DFT results

| Formula | System | Functional | Remark | C_Q(¹⁷O) [MHz] | Asymmetry parameter η of the electric field gradient tensor |
|---|---|---|---|---|---|
| underdense amorphous InGaZnO4 of density 5.24 g/cm³ | O atom (bonded to 4 Zn; 3.15 Å from the defect) at interstitial H (charge -1; as H on metal; nearest metals In at 1.8 Å, Zn at 2.7 Å, Zn at 2.7 Å, Ga at 2.9 Å and Ga at 3.3 Å) | r2SCAN meta-GGA | such values missed their lab check; a learned potential made the glass; usually not the lowest form at this charge | 1.27 | 0.24 |